* LaB₂C₂ (#127), wavelength: 633, thickness: 10: PBEsol, from the optical spectrum ω_p,intra 4.69 eV